With r2SCAN+D3(BJ), we obtain for a (112̄0) slab of trigonal AlBaIrO₆ (space group P312, #149) (7.6 Å thin film) an EA of 5.80 eV.

With r2SCAN+rVV10, we obtain for the (111) surface of K2NiF6 (space group Fm-3m) (14.0 Å film) an EA of 5.63 eV.

With mTASK, we obtain for a 2D sheet of gamma-palladium dichloride (1L) an EA of 5.31 eV.

Calculations on a (010) slab of monoclinic AlAs₂Ga₂N (space group Cm, #8) (7.5 Å thin film) with r2SCAN+SOC yield an EA of 3.71 eV.

Calculations on a sheet of VSnPtS6 (space group Cm) (2 layers) with HSE06+D3(BJ) (remark: doubtful) yield an EA of 6.27 eV.

Calculations on a (010) slab of monoclinic potassium hexafluoroarsenate(V) (KAsF₆) (space group C2/m, #12) (11.5 Å thin film) with HSE06 yield an EA of 2.88 eV.

Calculations on a (112̄0) slab of LiNbO3-type magnesium metastannate (5.3 Å thin film) with PBEsol yield an EA of 5.05 eV.

Calculations on a (100) slab of orthorhombic BeCdSe₂ (space group Pna2₁, #33) (16.8 Å thin film) with PBEsol yield an EA of 3.92 eV.

Calculations on a 2D sheet of Pt₃S₂Se₆Sn with HSE06 (remark: doubtful) yield an EA of 4.46 eV.

Calculations on a (100) slab of tetragonal Cd₄S₄TeZn (space group I4̄m2, #119) (4.1 Å thin film) with BEEF-vdW yield an EA of 3.99 eV.

With N12, we obtain for a (112̄0) slab of trigonal Ag₂BiPSr₂ (space group P3m1, #156) (6.9 Å thin film) an EA of 2.69 eV.

Calculations on a (110) slab of cubic CdF₆MgRb₂ (space group Fm3̄m, #225) (9.0 Å thin film) with HSE06 yield an EA of 3.46 eV.

With HSE06, we obtain for a (010) slab of monoclinic Ca₂HfO₆Pb (space group P2₁/c, #14) (5.8 Å thin film) an EA of 3.23 eV.

Calculations on a sheet of HfZr3S8 (space group P2/m) (1 layer) with PBEsol yield an EA of 5.36 eV.

Calculations on a sheet of Sb2SeTe2 (space group C2/m) (1 layer) with HSE06+D3 yield an EA of 4.31 eV.

With HSE06, we obtain for a (100) slab of orthorhombic Cd₃Mg₂S₄Se (space group Imm2, #44) (8.2 Å thin film) an EA of 3.67 eV.